Simulation summary

[HSE06 on r²SCAN+rVV10 geometries] polar orthorhombic (Pca21) Hf0.5Zr0.5O2 with Ba on 3.12% of the cation sites and compensating vacancies on 1.56% of the O sites, (001) film at -2% biaxial strain, one quasi-random Zr16Hf15BaO63 cell (remark: not checked against measurements): calculated energy band gap (counting any defect levels) = 5.48 eV
[rev-vdW-DF2] adsorption structure of CH₄ on unterminated cubic TaN(100), distorted, molecular adsorption, coverage 0.65 nm⁻² (remark: the same calculation in r2SCAN+rVV10 missed its lab check; the thin slab distorts; the surface is metastable, as it has a lower form): electronic adsorption energy ΔE_ads, exothermic negative = -0.15 eV
[DFT (r2SCAN)] ZnSe (zinc selenide) (F4̄3m, #216), antiphase domain boundary on (110), slid off the ideal structure parallel to the fault plane, biaxially compressed by 2% in that plane, fault repeat distance 30 Å (remark: not checked against measurements): calculated reference band gap, defect-free bulk = 1.874 eV
[hybrid DFT (HSE06)] zinc-blende InP (F-43m), vacancy of In next to a vacancy of P, charge +1, spin 1/2, about Cs symmetry, nucleus: P with 4 In at 2.55 to 2.57 Å, 4.07 Å from the atom with the most spin: site spin magnetisation (Voronoi-cell integration) = 0.040 electrons, Ns↑ − Ns↓ in the atom's PAW sphere = 0.002 electrons, site-projected net spin of p character (PAW sphere) = 0.023 electrons